formula & case & method & remark & result \\
\hline
adsorbate-free Ge(001)-(2×1) & reaction SiF4(g) → SiF3* + F* (dissociative adsorption; the two halves go to the two atoms of one dimer) at whichever two nearby dimer atoms give the lowest path (bare Ge and bare Ge), A = 2.56 nm² per surface cell & transition-state theory on RPBE//r2SCAN+rVV10 & r2SCAN+rVV10 missed its lab check on barriers & log10 of the rate of crossing the barrier in s⁻¹ (from the gas at 1 Torr, per free site, 300 °C) -7.2; log10 of the rate of crossing the barrier in s⁻¹ (from the gas at 1 Torr, per free site, 400 °C) -5.9; log10 of the rate of crossing the barrier in s⁻¹ (from the gas at 1 Torr, per free site, 500 °C) -4.8 \\
iodine-passivated Si(100)-2×1 surface with one iodine atom on each dimer atom & etch step (*Si)2(*SiI)SiI + HF(g) → (*Si)2SiIF + *SiHI (HF breaking the Si-Si dimer bond), simulation cell of 1.18 nm² & transition-state theory on HSE06-D3(BJ)//r2SCAN+rVV10 with a ωB97M-V cluster correction & r2SCAN+rVV10 missed its lab check on barriers; a higher saddle may lie on the way; a lower path may exist; includes the strain of a crowded layer & log10 of the rate of crossing the barrier in s⁻¹ (from the gas at 1 Torr, per free site, 25 °C) -35.7; log10 of the rate of crossing the barrier in s⁻¹ (from the gas at 1 Torr, per free site, 250 °C) -19.1; log10 of the rate of crossing the barrier in s⁻¹ (from the gas at 1 Torr, per free site, 600 °C) -10.2; log10 of the rate constant of crossing the barrier in s⁻¹ (from the adsorbed state, 25 °C) -30.1; log10 of the rate constant of crossing the barrier in s⁻¹ (from the adsorbed state, 250 °C) -12.3 \\
(101) face of α-cristobalite (SiO₂) bearing 4.9 single silanols (≡Si–OH) per square nanometre & reaction O-Zr(MeCp)2(OMe)* + H2O → O-Zr(MeCp)2(OH)* + MeOH (co-reactant's ligand exchange; following O-H* + Zr(MeCp)2Me(OMe) → O-Zr(MeCp)2(OMe)* + CH4; the grafted Zr is bonded to one O of the surface), in-plane supercell area of 1.63 nm² & transition-state theory on RPBE//r2SCAN+rVV10 & r2SCAN+rVV10 missed its lab check on barriers; a higher saddle may lie on the way & log10 of the rate of crossing the barrier in s⁻¹ (from the gas at 1 Torr, per free site, 100 °C) -7.3; log10 of the rate of crossing the barrier in s⁻¹ (from the gas at 1 Torr, per free site, 200 °C) -5.4; log10 of the rate of crossing the barrier in s⁻¹ (from the gas at 1 Torr, per free site, 300 °C) -4.2; log10 of the rate of crossing the barrier in s⁻¹ (from the gas at 1 Torr, per free site, 400 °C) -3.3 \\